{"formula": "SnAg2Te3", "sg": "#43", "case": "(010) facet, thickness t = 20.3 Å", "xc": "r²SCAN", "electron affinity [eV]": 4.75}
{"formula": "Rb2NaRhCl6", "sg": "P-3m1", "case": "(11-20) surface, 10.4 Å film", "xc": "r²SCAN", "electron affinity [eV]": 4.49}
{"formula": "InBN2", "sg": "#122", "case": "(110) facet, thickness t = 9.5 Å", "xc": "HSE06", "electron affinity [eV]": 3.58}
{"formula": "Cu2HgSiS2Se2", "sg": "Fmm2", "case": "(110) surface, 13.9 Å film", "xc": "PBEsol", "electron affinity [eV]": 5.36}
{"formula": "CuAgS", "sg": "#62", "case": "(100) facet, thickness t = 7.9 Å", "xc": "BLYP+D3", "electron affinity [eV]": 2.82}
{"formula": "CdSiN2", "sg": "#33", "case": "(010) facet, thickness t = 6.7 Å", "xc": "r2SCAN+SOC", "electron affinity [eV]": 3.93}
{"formula": "CdLiCsO2", "sg": "#2", "case": "(010) facet, thickness t = 22.5 Å", "xc": "HSE06", "electron affinity [eV]": 1.68}
{"formula": "B4CO4", "sg": "#82", "case": "(110) facet, thickness t = 12.1 Å", "xc": "PBEsol", "electron affinity [eV]": 2.99}